compound, space group, theory, result
orthorhombic Zn₅Ga₂Al₂, Imma, DFT-r2SCAN, nearest neighbours (Zn–Ga) 2.56 Å; nearest neighbours (Zn–Zn) 2.60 Å; nearest neighbours (Zn–Al) 2.64 Å
tetragonal K₂Na₄Fe₂O₅, P4₂/mnm, r2SCAN+U, nearest neighbours (Fe–O) 1.84 Å; nearest neighbours (Na–O) 2.24 Å; nearest neighbours (K–O) 2.79 Å
monoclinic Rb₃ZnO₃, C2/m, DFT-r2SCAN, nearest neighbours (Zn–O) 1.91 Å; nearest neighbours (Rb–O) 2.70 Å
Sr2RhIrO6, C2/m, DFT-r2SCAN, nearest neighbours (Ir–O) 1.95 Å; nearest neighbours (Rh–O) 2.02 Å; nearest neighbours (Sr–O) 2.48 Å
orthorhombic V₃FeGa₂, Cmmm, DFT-r2SCAN, nearest neighbours (V–V) 2.58 Å; nearest neighbours (V–Fe) 2.61 Å; nearest neighbours (Ga–Ga) 2.62 Å; nearest neighbours (Fe–Ga) 2.63 Å
tetragonal Sr₂CuIn₈, P4/mmm, DFT-r2SCAN, nearest neighbours (Cu–In) 2.82 Å; nearest neighbours (In–In) 2.96 Å; nearest neighbours (Sr–In) 3.34 Å
trigonal Ru₂Rh₂Pt, P3̄m1, DFT-r2SCAN, nearest neighbours (Ru–Ru) 2.60 Å; nearest neighbours (Ru–Rh) 2.63 Å; nearest neighbours (Pt–Pt) 2.71 Å
tetragonal Ag₈Sb, I4/mmm, DFT-r2SCAN, nearest neighbours (Ag–Ag) 2.85 Å; nearest neighbours (Ag–Sb) 2.97 Å
hexagonal FeCo₆Ge, P6̄m2, DFT-r2SCAN, nearest neighbours (Co–Co) 2.49 Å; nearest neighbours (Co–Ge) 2.50 Å; nearest neighbours (Fe–Co) 2.50 Å
SrCaGe4, F-43m, DFT-r2SCAN, nearest neighbours (Ge–Ge) 2.66 Å; nearest neighbours (Ca–Ge) 3.39 Å; nearest neighbours (Sr–Ge) 3.44 Å
tetragonal Y₂CuAu₃Si₄, P4̄m2, DFT-r2SCAN, nearest neighbours (Au–Si) 2.43 Å; nearest neighbours (Cu–Si) 2.48 Å; nearest neighbours (Y–Si) 3.07 Å
Pd8AgSi2, Immm, DFT-r2SCAN, nearest neighbours (Pd–Si) 2.47 Å; nearest neighbours (Pd–Pd) 2.65 Å; nearest neighbours (Pd–Ag) 2.68 Å
filled skutterudite BaFe₄P₁₂, -, DFT-r2SCAN, nearest neighbours (P–P) 2.27 Å; nearest neighbours (Fe–P) 2.28 Å; nearest neighbours (Ba–P) 3.05 Å
tetragonal Ti₂PtIn, P4/mmm, DFT-r2SCAN, nearest neighbours (Pt–In) 2.87 Å; nearest neighbours (Ti–Ti) 2.87 Å
tetragonal Mn₆FeCo, P4/mmm, DFT-r2SCAN, nearest neighbours (Mn–Fe) 2.56 Å; nearest neighbours (Mn–Mn) 2.56 Å; nearest neighbours (Mn–Co) 2.57 Å
cubic Ho₃AlC, Pm3̄m, DFT-r2SCAN, nearest neighbours (Ho–C) 2.42 Å; nearest neighbours (Ho–Al) 3.42 Å